Simulation summary

| Compound | Symmetry | Case | Method | Remark | Phonon frequency (below which 50% of the heat is carried) [THz] | Phonon mean free path (below which 50% of the heat is carried) [nm] |
|---|---|---|---|---|---|---|
| gallium(III) phosphide | - | O_P defect, q = +1, defect density 1×10²⁰ cm⁻³, RTA at 300 K, without phonon-carrier scattering | PBEsol (partly with r²SCAN force constants) + T-matrix and Boltzmann transport | the same calculation in r2SCAN missed its lab check on dopants that give free carriers; the defect's scattering is probably a little low; rough, as an atom is too loosely held to be harmonic | 2.3 | 91 |
| diamond cubic Si | Fd-3m | Al on Si's site, charge -1, no free-carrier scattering, 1e20 defects/cm³, 300 K, relaxation-time approximation | r²SCAN + T-matrix and Boltzmann transport | this method missed its lab check on dopants that give free carriers | 2.4 | 720 |
| aluminum nitride | - | Pb_Al defect, q = +1, defect density 1×10²⁰ cm⁻³, RTA at 300 K, without phonon-carrier scattering | PBEsol (partly with r²SCAN force constants) + T-matrix and Boltzmann transport | the same calculation in r2SCAN missed its lab check on dopants that give free carriers; the defect's scattering is probably a little low; from a small supercell, whose images affect the defect strongly | 6.9 | 51 |
| indium(III) arsenide | - | Sb_In defect, q = +2, defect density 1×10²⁰ cm⁻³, RTA at 300 K, without phonon-carrier scattering | PBEsol (partly with r²SCAN force constants) + T-matrix and Boltzmann transport | the same calculation in r2SCAN missed its lab check on dopants that give free carriers; the defect's scattering is probably a little low; the host's gap nearly or wholly closes in this functional | 0.94 | 350 |
| zinc(II) oxide | - | F_i defect, q = -1, defect density 1×10²⁰ cm⁻³, RTA at 300 K, without phonon-carrier scattering | r²SCAN + T-matrix and Boltzmann transport | this method missed its lab check on dopants that give free carriers; the defect's scattering is probably a little low | 2.0 | 120 |
| 4H-SiC | P63mc | Ga on C's site, 4H polytype, hexagonal (h) C site, charge -1, no free-carrier scattering, 1e20 defects/cm³, 300 K, relaxation-time approximation | HSE06 (partly with r²SCAN force constants) + T-matrix and Boltzmann transport | the same calculation in r2SCAN missed its lab check on dopants that give free carriers; the defect's scattering is probably a little low | 2.4 | 1700 |
| C | Fd-3m | interstitial Cl, charge +1, no free-carrier scattering, 1e20 defects/cm³, 300 K, relaxation-time approximation | r²SCAN + T-matrix and Boltzmann transport | this method missed its lab check on dopants that give free carriers | 6.6 | 530 |
| zinc-blende GaAs | F-43m | Cu on Ga's site, charge -2, no free-carrier scattering, 1e20 defects/cm³, 300 K, relaxation-time approximation | r²SCAN + T-matrix and Boltzmann transport | this method missed its lab check on dopants that give free carriers; the defect's scattering is probably a little low; the change in the bonds probably reaches beyond the atoms calculated | 1.7 | 200 |